the reaction CH3CH2OH* → CH3CH2O* + H* on Ru(0001) precovered with 0.6 cymene per nm², 1.59 nm² cell, cymene: p-cymene by r2SCAN+rVV10//rev-vdW-DF2 (remark: the same calculation in rev-vdW-DF2 missed its lab check on clean surfaces' barriers; the clean surface's cell may differ in width) => difference in gas-referenced transition-state energy between the covered and clean surfaces (covered − clean) -0.11 eV